Simulation summary

BaAlBO$_{3}$F$_{2}$ (space group No. 190), neutral aluminum vacancy defect, 48-atom host supercell, chemical potentials taken from the elemental phases / PET-OMat-S (machine-learned potential) / E$_{form}$ 11.8 eV
sodium tetraiodoaluminate (space group No. 62), neutral iodine vacancy defect (site 1 of 3), supercell of 24 atoms / r2SCAN meta-GGA / maximum change in position of a host atom 0.208 Å
hexagonal Ni$_{3}$Sn / GGA-PBEsol / cell length a 5.231 Å / c-axis lattice parameter 4.193 Å / ρ 9.852 g cm⁻³ / mean nearest-neighbour distance 2.532 Å / shortest interatomic contact 2.504 Å; vs measured: a = 5.286, c = 4.243 Å (DO19 (r))
CoNiF$_{4}$ (space group No. 65) / CHGNet 0.3.0 (machine-learned potential) / mean atomic volume 12 Å³ per atom
MnFeNi$_{2}$(100) (space group No. 119), 7.1 Å thick film / GGA-PBE / mean density of states in a window of roughly ±0.2 eV centred on E$_{F}$ 0.995 states/eV per atom / spin polarisation of the electronic states near the Fermi level -52.43 % / maximum spin magnetic moment on a single atom 3.852 Bohr magnetons
GaVS4 (space group Cmcm), (110) surface, 16.9 Å film / HSE06 hybrid DFT / calculated direct gap E$_{g}$,dir 1.597 eV
Hf$_{3}$TiC$_{4}$ (space group No. 221), silicon at the carbon position (next to 4 Hf and 2 Ti), 1-in-16 replacement / PET-MAD-S 1.6 (machine-learned potential) / substitution energy 2.7 eV
chalcopyrite copper indium telluride(110), 8.9 Å thick film / GGA-PBE / calculated E$_{gap}$ 0.7 eV; vs measured: bulk CuInTe2 (chalcopyrite, I-42d): band gap 1.01 eV